Within r2SCAN meta-GGA, an O atom (bonded to 2 In and 1 Ga; 3.59 Å from the defect) at interstitial H (charge -1; as H on metal; nearest metals Ga at 1.8 Å, In at 1.9 Å, Ga at 2.7 Å, Zn at 3.0 Å and In at 3.1 Å) in non-crystalline InGaZnO₄ (remark: such values missed their lab check; a learned potential made the glass; usually not the lowest form at this charge) is found to have a nuclear quadrupole coupling constant C_Q of ¹⁷O of 6.12 MHz and an asymmetry parameter of the nuclear quadrupole interaction of 0.50.